Computed values

r²SCAN run on Cu [Fm3̄m], Se substituting for Cu at the unstable stacking fault for 1/2[11̄0] slip on (110) (remark: not checked against measurements) finished: segregation energy at the site closest to the fault plane (negative = bound) = -0.552 eV
PBEsol on r2SCAN geometries run on SiC [F-43m], As on C's site at the coherent twin boundary on (111), a rotation twin, charge +1 (remark: not checked against measurements) finished: dopant segregation energy at the site closest to the fault plane, taken from the side of the polar fault with the lower dopant energy, negative values meaning segregation is favored = 0.019 eV, minimum segregation energy over sites near the planar fault, for the side of the polar fault on which the defect has the lower energy, negative if bound to the fault = -0.041 eV
PBEsol on r2SCAN geometries run on W [Im3̄m], Y substituting for W at the unstable stacking fault for 1/2[11̄1] slip on (110) (remark: not checked against measurements) finished: segregation energy at the site closest to the fault plane (negative = bound) = -0.708 eV
RPBE on rescaled rev-vdW-DF2 geometries run on Ru_Si defect 0.6 Å beneath the Ni-terminated (100) surface of δ-Ni₂Si, lattice constants ordered b < a < c (remark: the same calculation in rev-vdW-DF2 missed its lab check on pure metals; reference state: metastable, as a structure with a displaced host atom lies lower) finished: seg. energy (ref. like site at depth 3.5 Å, negative favors this site) = -0.32 eV